First-principles data

DFT-PBEsol run on polar orthorhombic (space group No. 29) ZrO2 with Ge on 3.12% of cation sites and uncompensated V_O on 3.12% of the O sublattice, stress-free, one quasi-random Zr31GeO62 cell, uniform polarization reversal with oxygen crossing the cation planes, through Pbcm (remark: not checked against measurements) finished: activation barrier for ferroelectric switching = 124.4 meV per formula unit, energy of the polarization-reversed state with respect to the starting state, for a fixed dopant arrangement = 21.9 meV per formula unit, P_s along c (ΔP/2) = 67.9 μC/cm2
HSE06 on r2SCAN+rVV10 geometries run on indium-doped ZrO2 in the polar Pca2_1 phase, In on 6.25% of cation sites with compensating V_O on 1.56% of O sites, stress-free, one quasi-random Zr30In2O63 cell, lowest unconstrained path found for polarization reversal in 32 formula units (remark: not checked against measurements) finished: activation barrier for ferroelectric switching = 29.5 meV per formula unit
DFT-r2SCAN run on Li/Ga co-substituted wurtzite ZnO with cation-site fractions of 4.17% Li and 4.17% Ga, stress-free, one quasi-random Zn44Li2Ga2O48 cell, uniform polarization reversal through the layered hexagonal structure (remark: not checked against measurements) finished: activation barrier for ferroelectric switching = 107.6 meV per formula unit, energy of the polarization-reversed state with respect to the starting state, for a fixed dopant arrangement = -0.4 meV per formula unit, P_s along c (ΔP/2) = 85.0 μC/cm2
DFT-r2SCAN run on Zn0.67Mg0.33O (wurtzite), Ge content 2.08% of cation sites, compensating cation vacancies 2.08% of cation sites, stress-free, one quasi-random Zn30Mg16GeO48 cell, lowest unconstrained path found for polarization reversal in 48 formula units (remark: not checked against measurements) finished: activation barrier for ferroelectric switching = 39.8 meV per formula unit
DFT-PBEsol run on polar orthorhombic (Pca21) HfO2 with Ce on 6.25% of the cation sites, (001) film at 0% biaxial strain, one quasi-random Hf30Ce2O64 cell, uniform polarization reversal with oxygen crossing the cation planes, through Pbcm (remark: not checked against measurements) finished: activation barrier for ferroelectric switching = 168.3 meV per formula unit, energy of the polarization-reversed state with respect to the starting state, for a fixed dopant arrangement = -0.1 meV per formula unit, P_s along c (ΔP/2) = 69.4 μC/cm2
DFT-r2SCAN run on polar orthorhombic (Pca21) HfO2 with Ba on 3.12% of the cation sites and compensating vacancies on 1.56% of the O sites, (111) film at +2% biaxial strain, one quasi-random Hf31BaO63 cell, lowest unconstrained path found for polarization reversal in 32 formula units (remark: not checked against measurements) finished: activation barrier for ferroelectric switching = 32.5 meV per formula unit
r2SCAN+rVV10 run on polar orthorhombic (Pca21) Hf0.5Zr0.5O2 with Sc on 6.25% of the cation sites and compensating vacancies on 1.56% of the O sites, (111) film at -1% biaxial strain, one quasi-random Hf15Zr15Sc2O63 cell, uniform polarization reversal with oxygen crossing the cation planes, through Pbcm (remark: not checked against measurements) finished: activation barrier for ferroelectric switching = 145.4 meV per formula unit, energy of the polarization-reversed state with respect to the starting state, for a fixed dopant arrangement = 5.8 meV per formula unit, P_s along c (ΔP/2) = 66.0 μC/cm2, spontaneous polarisation normal to the film surface, P_s,⊥ = 38.8 μC/cm2
DFT-PBEsol run on wurtzite AlN with Zn on 25% of the cation sites and V on 12.5% of the cation sites, stress-free, one quasi-random Al30Zn12V6N48 cell, lowest unconstrained path found for polarization reversal in 48 formula units (remark: not checked against measurements) finished: activation barrier for ferroelectric switching = 65.2 meV per formula unit
HSE06 on r2SCAN+rVV10 geometries run on wurtzite GaN with Mg on 4.17% of the cation sites and O on 4.17% of the anion sites, stress-free, one quasi-random Ga46Mg2N46O2 cell, lowest unconstrained path found for polarization reversal in 48 formula units (remark: not checked against measurements) finished: activation barrier for ferroelectric switching = 104.2 meV per formula unit
DFT-r2SCAN run on polar orthorhombic (Pca21) Hf0.5Zr0.5O2 with Ge on 6.25% of the cation sites, (111) film at 0% biaxial strain, one quasi-random Hf15Zr15Ge2O64 cell, uniform polarization reversal with oxygen crossing the cation planes, through Pbcm (remark: not checked against measurements) finished: activation barrier for ferroelectric switching = 182.9 meV per formula unit, energy of the polarization-reversed state with respect to the starting state, for a fixed dopant arrangement = 0.1 meV per formula unit, P_s along c (ΔP/2) = 79.3 μC/cm2
HSE06 on r2SCAN+rVV10 geometries run on wurtzite GaN with Sc on 25% of the cation sites, with the dopants confined to every second basal plane, stress-free, Ga36Sc12N48 cell, lowest unconstrained path found for polarization reversal in 48 formula units (remark: not checked against measurements) finished: activation barrier for ferroelectric switching = 85.7 meV per formula unit
r2SCAN+rVV10 run on HfO2 (Pca2₁), (011) film at -1% biaxial strain, uniform polarization reversal through the tetragonal structure (remark: not checked against measurements) finished: activation barrier for ferroelectric switching = 83.3 meV per formula unit, P_s along c (ΔP/2) = 56.1 μC/cm2, spontaneous polarisation normal to the film surface, P_s,⊥ = 40.0 μC/cm2